When AuAg<sub>4</sub>Pd<sub>5</sub>Mg<sub>2</sub> (Cm) is calculated with DFT (PBEsol), the DOS within ~0.4 eV of E<sub>F</sub> is 0.354 states/eV per atom and the ΔH<sub>mix</sub> relative to Mg<sub>2</sub>Pd<sub>5</sub>Au<sub>5</sub> (C2/m) and Mg<sub>2</sub>Pd<sub>5</sub>Ag<sub>5</sub> (C2/m) is -4.668 meV per atom.
We ran PET-OMAD-S (machine-learned potential) on the (101) surface of Ti4NbGe3 (I4/mcm) (9.0 Å film) and found that its surface formation energy is 1.86 J m⁻².
We ran r2SCAN meta-GGA on the (10-11) facet of Co<sub>6</sub>W<sub>7</sub> (R-3m) (film 12.2 angstroms in thickness) and found that its surface formation energy is 3.57 J m⁻².
We ran HSE06 hybrid DFT on the (11-20) facet of InHgPSe (R3m) (film 8.4 angstroms in thickness) and found that its electron affinity is 4.16 eV.
When a neutral Sn vacancy in SnPdZr (P6<sub>3</sub>/mmc) (36-atom supercell, elemental reference states) is calculated with HSE06 hybrid DFT (remark: doubtful: it includes the strain energy of another functional's geometry), the formation energy is 2.18 eV.
When the (11-20) facet of CuAg<sub>3</sub> (P-6m2) (film 5.6 angstroms in thickness) is calculated with r²SCAN+D4, the workfunction is 4.16 eV.
When Cu<sub>4</sub>Ge<sub>2</sub>Te<sub>3</sub>Se<sub>3</sub> (P1) is calculated with DFT (PBEsol), the reflectivity R(λ = 589 nm) is 38.03 %, the RI at 589 nm is 3.397, the extinction coefficient k at 589 nm is 1.611, the RI at 193 nm is 1.855 and the extinction coefficient k at 193 nm is 2.222.
We ran PBEsol+DMFT on a neutral Fe vacancy (site 2 of 3) in Mn3Fe3Ga2 (Pmmm) (32-atom cell) and found that its max. long-lived d moment (PM state) is 2.523 μ_B and its max. d-shell μ<sub>inst</sub> is 2.988 μ_B.
When Ga incorporated on the As sublattice in Sb<sub>2</sub>AsS<sub>2</sub> (C2/m) (1 in every 6 substituted) is calculated with HSEsol, the theoretical widest DOS gap near the Fermi level E<sub>F</sub> is 0.925 eV and the theoretical ε(lowest unoccupied) − ε(highest occupied) is 0.925 eV.
When the (11-20) surface of RbCrSe2 (R3m) (5.7 Å film) is calculated with r2SCAN meta-GGA (remark: doubtful: the cell's symmetry or starting geometry may have kept it from a lower structure), the electron affinity is 3.10 eV.
We ran DFT (PBEsol) on Hf incorporated on the Zr sublattice in ZrYN<sub>2</sub> (R-3m) (1 in every 7 substituted) and found that its DOS within ~0.4 eV of E<sub>F</sub> is 0.218 states/eV per atom.
When neutral Y on the Te site (site 1 of 2) in Y<sub>8</sub>SiBi<sub>3</sub>Te<sub>4</sub> (R-3m) (periodic cell with 32 atoms) is calculated with r2SCAN meta-GGA, the average displacement of first-nearest-neighbor atoms away from the defect site is 0.169 angstrom and the greatest distance moved by any host atom is 0.373 angstrom.